Task: estimate the r2SCAN result for an extra Cu atom in amorphous CaMgSi2O6 (charge +1, mean over cells' lowest sites) (remark: this method missed its lab check; a learned potential made the glass).
Answer: nearest-neighbor distance of Cu 1.83 Å

Q: What does r2SCAN give for an extra Cu atom in borophosphosilicate glass with 3 B and 2 P per 14 Si (charge state q = +2, lowest-energy site per supercell, averaged over supercells) (remark: this method missed its lab check; the glass is a bond-switching model)?
A: The nearest-neighbor distance of Cu is 1.83 Å.

Task: estimate the r2SCAN result for interstitial Cu at the threading edge (a-type) dislocation in GaN (space group P63mc) (Burgers vector 1/3⟨11-20⟩, line along [0001], glide plane (1-100), core structure: 5/7 ring, one defect per 10.4 Å of line).
Answer: dNN(Cu) at the dislocation core, q = +1 1.94 Å, Löwdin charge on Cu at the dislocation core in charge state +1 0.93 e, separation between the most favourable binding site and the centre of the dislocation core in charge state +1 0.5 Å and excess Voronoi volume, in the undecorated dislocation core, of the lowest-energy site for defect charge +1 4.8 %

Task: estimate the r2SCAN result for interstitial Cu in amorphous As2Se3 (charge state q = 0, lowest-energy site per supercell, averaged over supercells) (remark: this method missed its lab check; a learned potential made the glass; the guest binds to a flaw of the glass in some cells).
Answer: nearest-neighbor distance of Cu 2.38 Å

Q: What does r2SCAN give for substitutional Cu on the Al site at the maximum of the generalized stacking fault energy (GSFE) curve for 1/6[11-2] slip on the (111) plane in cubic Al (space group Fm-3m, no. 225)?
A: The nearest-neighbour distance of Cu at the site closest to the fault plane is 2.688 Å, the Cu nearest-neighbour distance far from the fault plane is 2.778 Å and the defect relaxation volume away from the fault, in the bulk-like region is -5.3 Å³.

Q: What does PBEsol give for Cu_W at the 1/2⟨111⟩ screw dislocation in cubic W (space group Im-3m, no. 229) (b = 1/2⟨111⟩, ξ ∥ ⟨111⟩, defect repeated periodically every 8.2 Å along the line)?
A: The shortest interatomic distance to Cu at the core is 2.63 Å, the Löwdin Q(Cu), core site is 0.63 e, the separation between the most favourable binding site and the centre of the dislocation core is 1.5 Å and the excess Voronoi volume of the lowest-energy site, evaluated in the undecorated dislocation core is 3.4 %.

Task: estimate the r2SCAN result for an added Cu atom in a-SiOCN (11% H) (charge state q = 0, lowest-energy site per supercell, averaged over supercells) (remark: this method missed its lab check; the glass is a bond-switching model).
Answer: nearest-neighbor distance of Cu 1.96 Å

Q: What does r2SCAN give for an extra Cu atom in amorphous Si4O5N2 (charge -1, mean over cells' lowest sites) (remark: this method missed its lab check; a learned potential made the glass)?
A: The nearest-neighbor distance of Cu is 1.83 Å.

Q: What does r2SCAN give for interstitial Cu in amorphous SiO2 (charge state q = 0, lowest-energy site per supercell, averaged over supercells) (remark: this method missed its lab check; a learned potential made the glass)?
A: The nearest-neighbor distance of Cu is 1.92 Å.

Q: What does r2SCAN give for a single Cu atom inserted into an amorphous SiN:H network with 20 at.% H (charge state q = -1, lowest-energy site per supercell, averaged over supercells) (remark: this method missed its lab check; the glass is a bond-switching model; the guest binds to a flaw of the glass in some cells)?
A: The nearest-neighbor distance of Cu is 1.83 Å.

Q: What does r2SCAN give for an extra Cu atom in amorphous LaAlO3 (charge 0, mean over cells' lowest sites) (remark: this method missed its lab check; a learned potential made the glass; charge or spin leaves the guest in some cells)?
A: The nearest-neighbor distance of Cu is 1.85 Å.

Task: estimate the r2SCAN result for Cu interstitial at the perfect screw dislocation in cubic Si (space group Fd-3m, no. 227) (Burgers vector 1/2⟨110⟩, line along ⟨110⟩, core structure: glide set, reconstructed with a double period, one defect per 15.4 Å of line).
Answer: nearest-neighbour distance of Cu in the bulk, charge state +1 2.42 Å and Löwdin atomic charge on Cu in the bulk (q = +1) 0.88 e